crystal & symmetry & system & functional & result & lab value \\
\hline
In₃Al₂PSb₄ & Cm, monoclinic & +1.5% shear deformation between [010] and [001] & DFT (PBEsol) & theoretical minimum direct band gap 0.175 eV & - \\
MgZnSe₂ & Pmn2₁, orthorhombic & - & HSE06 hybrid DFT & cell volume per atom 24.7 Å³ per atom & - \\
Co₄In₃Sn₂Sb & P3m1, trigonal & - & revTPSS & mean density of states in a window of roughly ±0.2 eV centred on E_F 0.836 states/eV per atom & - \\
Ge₂BiSbTe₅ & P1, triclinic & - & DFT (PBEsol) & enthalpy of formation -0.08 eV/atom & - \\
Mg₅Co₆Al & Immm, orthorhombic & - & mBEEF & total magnetic moment per atom 0.70 Bohr magnetons per atom & - \\
CdO & Fm-3m & +1% biaxial strain in the (110) plane & HSE06 hybrid DFT & theoretical minimum direct band gap 2.151 eV; ΔE vs. the undeformed cell 1.762 meV per atom; mean biaxial stress (tension positive) 2.158 GPa & CdO (Fm-3m): smallest direct gap 2.29 eV (polycrystal, optical, degenerate n-type, annealed at 1000 C, Burstein shifted, photocurrent spectroscopy) \\
VPt₂S₃Se₃ & Cm, monoclinic & - & rev-vdW-DF2 & ρ 7.351 g/cm³; average nearest-neighbor distance 2.416 Å; cell parameter a 12.21 Å; b lattice parameter 3.573 Å; c-axis lattice parameter 8.253 Å; cell angle beta (conventional cell) 103.9 degrees & - \\
AgH₄WNSe₄ & I4̄, tetragonal & - & HSE06+BSE & ground-state direct-exciton binding energy 0.574 eV; excitation energy of the lowest-lying bright excitonic state 1.894 eV; threshold energy for strong absorption (10 per micrometer) 1.819 eV & - \\